Computed values

At the r²SCAN level, a (110) slab of GeInLa3 (Fmmm) (5.8 Å slab) shows a density of states within about 0.2 eV of the Fermi energy of 1.035 states/eV per atom.
At the HSE level, a neutral Al vacancy (4-fold site) in Al2BaMgSi (Imm2) (vs. pure elements, 25 atoms/cell) (remark: doubtful: it includes the strain energy of another functional's geometry) shows a formation enthalpy of 1.26 eV.
At the LDA level, neutral H at an interstitial site in Mo3S6Se2W (Imm2) (24-atom host supercell) (remark: doubtful) shows a total magnetic moment per cell of 0.000 Bohr magnetons and a maximum local spin moment of 0.000 Bohr magnetons.
According to HSE, a (100) slab of Ni2PtRu3 (Pmma) (3.7 Å slab) has a computed band gap of 0.00 eV.
At the HSE level, a (100) slab of Ag2AlBO4 (I-4) (12.0 Å slab) shows a γ_surf of 1.33 J/m2.
At the HISS level, the (100) surface of K2PtAs2 (Cmcm) (12.6 Å film) shows an E_vac − E_CBM of 2.01 eV.
According to HSE, a (010) slab of Sb5SeY6 (C2/m) (6.4 Å slab) (remark: doubtful: it includes the strain energy of another functional's geometry) has a γ_surf of 1.22 J/m2.
According to GGA-PBEsol, a (110) film of ScHf3Pt2 (about 8 Å thick (on the ordered crystal's own axes)) has a cell length a of 6.491 angstrom, a lattice parameter b of 9.250 angstrom, a mean nearest-neighbour (NN) spacing of 2.641 angstrom and a thickness t measured between outermost atomic centres of 6.991 angstrom.
At the r²SCAN level, Mo substituting for Zn in Ti2ZnN (P63/mmc) (1 in 8) shows a substitution energy of 1.02 eV.
At the r2SCAN+D3(BJ)-ATM+SOC level, a neutral Ge self-interstitial in ordered La4Ge2.5Sn0.5 (I-4) (28-atom host supercell) shows a density of states within about 0.4 eV of the Fermi energy of 0.441 states/eV per atom.
According to GGA-PBEsol, Ca2LaGaN (Cmmm) has a density of states within about 0.4 eV of the Fermi energy of 0.795 states/eV per atom.
According to rev-vdW-DF2, S2Sc2Se (Immm) has a direction-averaged hole mass m_h (harmonic mean) of 0.329 m₀.